tetragonal (P42/nmc) Hf0.5Zr0.5O2 with Ca on 3.12% of the cation sites, compensating vacancies on 1.56% of the O sites and uncompensated vacancies on 3.12% of the O sites, stress-free, one quasi-random Zr16Hf15CaO61 cell by r²SCAN+rVV10 -> volume per cation 33.23 Å^3
GaN with 8.33% cation-site Lu doping in the layered-hexagonal (h-BN-type) phase, layers held planar, ε<sub>xx</sub> = ε<sub>yy</sub> = -2% referred to the wurtzite phase's (0001) plane, one SQS realization, Ga<sub>44</sub>Lu<sub>4</sub>N<sub>48</sub> by r²SCAN+rVV10 -> volume per cation 24.11 Å^3, axial ratio 1.770, σ<sub>∥</sub> (mean in-plane stress, tensile positive) -18.9 GPa
wurtzite AlN doped with 50% Sc on the cation sites, (0001) film under -3% biaxial strain, one quasirandom Al<sub>24</sub>Sc<sub>24</sub>N<sub>48</sub> supercell, lowest of the unconstrained polarization-reversal paths found, 48 f.u. reversed by r²SCAN+rVV10 -> volume per cation site at the transition state 24.06 Å^3, c/a at the transition state 1.570, calculated bandgap (at the transition state) 3.06 eV
Sc-Nb co-doped Pbcn HfO<sub>2</sub> (12.5 cat.% Sc, 12.5 cat.% Nb), fully relaxed Hf<sub>24</sub>Sc<sub>4</sub>Nb<sub>4</sub>O<sub>64</sub> supercell, one special quasi-random structure by r²SCAN+rVV10 -> volume per cation 36.04 Å^3
antipolar orthorhombic ZrO<sub>2</sub> (Pbca) with 6.25 cat.% La, 3.12 cat.% Ge and charge-compensating oxygen vacancies (1.56% of O sites), fully relaxed Zr<sub>29</sub>La<sub>2</sub>GeO<sub>63</sub> supercell, one special quasi-random structure by r²SCAN+rVV10 -> volume per cation 34.09 Å^3
wz-Al<sub>0.67</sub>Sc<sub>0.33</sub>N with Ge and compensating vacancies on 18.8% and 6.25% of the cation lattice sites, respectively, unstressed, one Al<sub>20</sub>Sc<sub>16</sub>Ge<sub>9</sub>N<sub>48</sub> SQS, uniform polarity inversion across the flat-layer hexagonal state by r²SCAN+rVV10 -> volume per cation site at the transition state 22.26 Å^3, c/a at the transition state 1.262, calculated bandgap (at the transition state) 2.31 eV
polar orthorhombic (Pca21) Hf0.5Zr0.5O2 with Y on 6.25% of the cation sites and compensating vacancies on 1.56% of the O sites, (001) film at -1% biaxial strain, one quasi-random Hf15Zr15Y2O63 cell, uniform polarization reversal through the tetragonal structure by r²SCAN+rVV10 -> volume per cation site at the transition state 33.39 Å^3, calculated bandgap (at the transition state) 4.19 eV
polar orthorhombic (Pca21) Hf0.5Zr0.5O2 with Mg on 3.12% of the cation sites and compensating vacancies on 1.56% of the O sites, (001) film at -3% biaxial strain, one quasi-random Zr16Hf15MgO63 cell by r²SCAN+rVV10 -> volume per cation 32.17 Å^3, avg. polar displacement of anions vs. ideal fluorite lattice sites 0.294 Å, σ<sub>∥</sub> (mean in-plane stress, tensile positive) -15.1 GPa
tetragonal (P42/nmc) Hf0.5Zr0.5O2 with Ge on 6.25% of the cation sites and uncompensated vacancies on 3.12% of the O sites, stress-free, one quasi-random Hf15Zr15Ge2O62 cell by r²SCAN+rVV10 -> volume per cation 33.25 Å^3
GaN (wurtzite), Zn content 12.5% and Hf content 12.5% of cation sites, 0 GPa, one Ga<sub>36</sub>Zn<sub>6</sub>Hf<sub>6</sub>N<sub>48</sub> quasirandom supercell, lowest of the unconstrained ferroelectric switching paths found, 48 formula units by r²SCAN+rVV10 -> volume per cation site at the transition state 24.15 Å^3, c/a at the transition state 1.619, calculated bandgap (at the transition state) 1.58 eV
HfO<sub>2</sub> in the tetragonal P42/nmc structure with Sc replacing 12.5% of the cations, charge-balanced by vacancies on 3.12% of the O sites, +2% biaxial strain relative to the polar phase's (001) plane, lowest-energy orientation for this phase, one Hf<sub>28</sub>Sc<sub>4</sub>O<sub>62</sub> SQS cell by r²SCAN+rVV10 (remark: the tetragonal cell is distorted, and is tetragonal only on average) -> volume per cation 34.24 Å^3, σ<sub>∥</sub> (mean in-plane stress, tensile positive) 5.4 GPa
ZnO with 50% cation-site Mg doping in the layered-hexagonal (h-BN-type) phase, layers held planar, ε<sub>xx</sub> = ε<sub>yy</sub> = +3% referred to the wurtzite phase's (0001) plane, one SQS realization, Zn<sub>24</sub>Mg<sub>24</sub>O<sub>48</sub> by r²SCAN+rVV10 -> volume per cation 21.44 Å^3, axial ratio 1.324, σ<sub>∥</sub> (mean in-plane stress, tensile positive) -9.9 GPa
polar orthorhombic HfO<sub>2</sub> (space group 29) with cation-site Sr at 3.12% and compensating O vacancies on 1.56% of the O sublattice, film orientation (111), biaxial strain -2%, one Hf<sub>31</sub>SrO<sub>63</sub> SQS, switching path: uniform, polar ↔ spacer layer swap by r²SCAN+rVV10 -> volume per cation site at the transition state 33.33 Å^3, calculated bandgap (at the transition state) 4.37 eV
Ga<sub>0.75</sub>Sc<sub>0.25</sub>N with 2.08% cation-site La doping in the layered-hexagonal (h-BN-type) phase, layers held planar, fully relaxed Ga<sub>35</sub>Sc<sub>12</sub>LaN<sub>48</sub> supercell, one special quasi-random structure by r²SCAN+rVV10 -> volume per cation 23.47 Å^3, axial ratio 1.336
tetragonal (P42/nmc) Hf0.5Zr0.5O2 with Si on 6.25% of the cation sites, clamped to the polar phase's (001) plane at +1% biaxial strain, in its own lowest orientation, one quasi-random Hf15Zr15Si2O64 cell by r²SCAN+rVV10 (remark: the tetragonal cell is distorted, and is tetragonal only on average) -> volume per cation 33.92 Å^3, σ<sub>∥</sub> (mean in-plane stress, tensile positive) 3.8 GPa
polar orthorhombic Hf<sub>0.5</sub>Zr<sub>0.5</sub>O<sub>2</sub> (space group 29) with cation-site Sm at 6.25% and compensating O vacancies on 1.56% of the O sublattice, zero stress, one Hf<sub>15</sub>Zr<sub>15</sub>Sm<sub>2</sub>O<sub>63</sub> SQS supercell, coherent switching path through the t-phase by r²SCAN+rVV10 (remark: the tetragonal structure is distorted; 4f levels left out) -> volume per cation site at the transition state 34.04 Å^3, calculated bandgap (at the transition state) 4.08 eV
AlN (wurtzite), Ca content 33.3% and V content 16.7% of cation sites, fully relaxed Al<sub>24</sub>Ca<sub>16</sub>V<sub>8</sub>N<sub>48</sub> supercell, one special quasi-random structure by r²SCAN+rVV10 -> volume per cation 25.48 Å^3, axial ratio 1.606, mean dimensionless internal parameter, u 0.3893
tetragonal (P42/nmc) ZrO<sub>2</sub> co-doped with 3.12 at.% Ca and 3.12 at.% Mo (cation basis), fully relaxed Zr<sub>30</sub>CaMoO<sub>64</sub> supercell, one special quasi-random structure by r²SCAN+rVV10 -> volume per cation 33.74 Å^3
wurtzite Al<sub>0.75</sub>Sc<sub>0.25</sub>N doped with 8.33% In on the cation sites, 0 GPa, one Al<sub>32</sub>Sc<sub>12</sub>In<sub>4</sub>N<sub>48</sub> quasirandom supercell, lowest of the unconstrained ferroelectric switching paths found, 48 formula units by r²SCAN+rVV10 -> volume per cation site at the transition state 23.52 Å^3, c/a at the transition state 1.556, calculated bandgap (at the transition state) 3.19 eV
Hf<sub>0.5</sub>Zr<sub>0.5</sub>O<sub>2</sub> in the tetragonal P42/nmc phase with 6.25% titanium substitution on the cation sublattice, +2% biaxial strain relative to the polar phase's (111) plane, lowest-energy orientation for this phase, one Hf<sub>15</sub>Zr<sub>15</sub>Ti<sub>2</sub>O<sub>64</sub> SQS cell by r²SCAN+rVV10 (remark: the tetragonal cell is distorted, and is tetragonal only on average) -> volume per cation 33.68 Å^3, σ<sub>∥</sub> (mean in-plane stress, tensile positive) 1.4 GPa
orthorhombic antipolar Hf<sub>0.5</sub>Zr<sub>0.5</sub>O<sub>2</sub> (space group No. 61, Pbca) containing cerium on 18.8% of its cation sites, fully relaxed Hf<sub>13</sub>Zr<sub>13</sub>Ce<sub>6</sub>O<sub>64</sub> supercell, one special quasi-random structure by r²SCAN+rVV10 -> volume per cation 34.78 Å^3
AlN (wurtzite), Mg content 16.7% and Ta content 8.33% of cation sites, (0001) film, -3% biaxial strain, one Al<sub>36</sub>Mg<sub>8</sub>Ta<sub>4</sub>N<sub>48</sub> SQS by r²SCAN+rVV10 -> volume per cation 21.15 Å^3, axial ratio 1.664, mean dimensionless internal parameter, u 0.3746, σ<sub>∥</sub> (mean in-plane stress, tensile positive) -13.0 GPa
rocksalt-structured GaN with 8.33% of its cation sites taken by Zn and 8.33% by Ti, fully relaxed Ga<sub>40</sub>Zn<sub>4</sub>Ti<sub>4</sub>N<sub>48</sub> supercell, one special quasi-random structure by r²SCAN+rVV10 -> volume per cation 18.85 Å^3
polar orthorhombic (Pca21) ZrO2 with Sr on 3.12% of the cation sites and compensating vacancies on 1.56% of the O sites, (001) film at -3% biaxial strain, one quasi-random Zr31SrO63 cell, uniform polarization reversal with oxygen crossing the cation planes, through Pbcm by r²SCAN+rVV10 -> volume per cation site at the transition state 32.75 Å^3, calculated bandgap (at the transition state) 3.70 eV